Calculated properties

r²SCAN+U gives VO2 in P-1, #2 an average atomic basin volume of vanadium from Bader analysis of 7.1 Å³ and an average atomic basin volume of oxygen from Bader analysis of 13.2 Å³. r²SCAN gives Zn4Ag2Ca in I4/mmm, #139 an interband contribution to ε2 at 3 eV of 16 and an interband contribution to ε2 at 5 eV of 3.4. r²SCAN gives AlNdO3 in R-3c, #167 an electron effective mass in the ab plane of 0.85 mₑ and an electron mass parallel to the c-axis of 0.90 mₑ. r²SCAN gives FeHC5O4 in C2/m an average atomic basin volume of iron from Bader analysis of 9.5 Å³, an average atomic basin volume of hydrogen from Bader analysis of 5.8 Å³, an average atomic basin volume of carbon from Bader analysis of 7.8 Å³ and an average atomic basin volume of oxygen from Bader analysis of 13.8 Å³. r²SCAN predicts that IrNi4Co5 in P1, #1 (remark: metallic, and in good metals electrons carry most of the heat) has a ratio of bulk modulus to shear modulus of 2.48, a longitudinal wave speed cL of 5.73 km s⁻¹, a shear-wave speed cs of 2.93 km s⁻¹, a Debye sound velocity vD of 3.29 km s⁻¹, a Debye temperature of 439 K and a lower limit of lattice thermal conductivity of 1.3 W m⁻¹ K⁻¹. r²SCAN predicts that Lu2AlSi2 in Immm has a free-carrier plasma energy without interband screening of 4.53 eV, a minimum principal-axis bare plasma energy ħω_p,min of 3.33 eV, a lowest-energy plasmon of 16.23 eV, a solar energy absorption of an opaque layer of 48 %, a light transmittance τv of a 10 nm layer of 23 % and a spectral extent of optical hyperbolicity of 0.00 eV. r²SCAN gives Ba2Cm(BO3)2Cl in P2_1/m, #11 a maximum local spin magnetic moment μ_spin within a sphere of 6.39 μB. r²SCAN+rVV10 predicts that Ba3SiSe5 in Pnma, #62 has a formation energy per atom of -1.87 eV/atom. r²SCAN predicts that ordered Zr0.5Ti0.5Ni in R-3m, #166 has an absorption cross section per unit volume of a small sphere in water from 400 to 700 nm of 13 μm²/μm³ and an absorption cross section per unit volume of a small sphere in water from 700 to 1350 nm of 4.8 μm²/μm³. r²SCAN predicts that Ga3Ni4Ti in P4/mmm, #123 has a real permittivity ε′ at 633 nm of 9.2 and an imaginary part of the dielectric constant at a wavelength of 633 nm of 18. r²SCAN predicts that LaMgRh in Pnma has a Bader partial charge averaged over La sites of 1.23 e, a Bader partial charge averaged over Mg sites of 1.35 e and a Bader partial charge averaged over Rh sites of -2.58 e. r²SCAN gives LaCa6Sr in C2/m, #12 a strontium 4d density of states at the Fermi energy per eV per strontium atom of 0.99, a calcium 3d density of states at the Fermi energy per eV per calcium atom of 0.53, a lanthanum 5d density of states at the Fermi energy per eV per lanthanum atom of 1.06 and a lanthanum 4f density of states at the Fermi energy per eV per lanthanum atom of 0.048. r²SCAN gives Ti6PdZn in Pm-3 a D(EF) of 1.00 per eV per atom. r²SCAN gives Bi3InZr5 in P6_3/mcm, #193 a Zr–In nearest-neighbor distance of 2.91 Å, a NN Zr–Zr separation of 2.99 Å and a Zr–Bi nearest-neighbor distance of 3.02 Å. r²SCAN+U predicts that Cs2NiSF6 in I4/mmm has a formation energy per atom of -2.19 eV/atom. r²SCAN gives NiCr2V3 in P4/mmm, #123 an abs(CQ) for Ni of 6.02 MHz and a highest nuclear quadrupole resonance frequency of nickel of 3.01 MHz.